We ran HSE06 hybrid DFT on a Ga-site vacancy complexed with F on the O site in monoclinic Ga2O3 (charge 0, spin 1, on the Ga site with 4 O at a mean 1.84 Å and the O site with 3 Ga at a mean 1.91 Å, about C1 symmetry, nucleus: Ga with 6 O at 1.89 to 2.03 Å, part of the defect, 3.69 Å from the atom with the most spin) (remark: the isotropic part lacks core polarization) and found that its isotropic ⁶⁹Ga hyperfine coupling a is -44.4 MHz and its axial ⁶⁹Ga hyperfine coupling b (A∥ = a + 2b) is -1.18 MHz.
We ran PBEsol on HSE06 geometries on Si on Ga's site next to a vacancy of Zn in InGaZnO4 (space group P2/m) (Ga and Zn ordered in rows, charge 0, spin 1/2, about C1 symmetry, nucleus: Ga with 4 O at 1.83 to 1.88 Å, 2.45 Å from the atom with the most spin) (remark: this charge is never the stable one; the isotropic part lacks core polarization) and found that its isotropic ⁶⁹Ga hyperfine coupling a is -33.8 MHz and its axial ⁶⁹Ga hyperfine coupling b (A∥ = a + 2b) is 0.59 MHz.
When a Ti interstitial in wurtzite GaN (space group No. 186) (charge +1, spin 3/2, about C3v symmetry, nucleus: Ga with 4 N at 1.92 to 2.04 Å and 1 Ti at 2.56 Å, 2.56 Å from the atom with the most spin, mean of 3 alike) is calculated with r2SCAN on HSE06 geometries (remark: the ground state is unsure; the isotropic part lacks core polarization; in a test radical the isotropic part was over 25% off the all-electron value), the isotropic ⁶⁹Ga hyperfine coupling a is -9.77 MHz and the axial ⁶⁹Ga hyperfine coupling b (A∥ = a + 2b) is 3.02 MHz.
When a vacancy of Ga in zinc-blende GaP (space group F-43m) (charge 0, spin 3/2, about Td symmetry, nucleus: Ga with 4 P at 2.36 Å, 4.58 Å from the atom with the most spin, mean of 12 alike) is calculated with DD-PBE0 on HSE06 geometries (remark: the isotropic part lacks core polarization), the isotropic ⁶⁹Ga hyperfine coupling a is -3.23 MHz and the axial ⁶⁹Ga hyperfine coupling b (A∥ = a + 2b) is -0.10 MHz.